First-principles data

We ran r²SCAN+rVV10 on a free-standing (0001)-cut membrane of corundum-structured Al2O3 (R-3c) comprising 7 cationic layers (hkl referred to a 4.8×4.8×13.0 Å cell, p(2×2) surface cell, clean surfaces, 2 Ca substituting Al and 1 O vacancy per 78 Å², dopants in the topmost cation layer) (remark: not checked against measurements) and found that its mean change on doping in the bond vectors of cation layer 7, counted from the face near the dopants is 0.00 Å.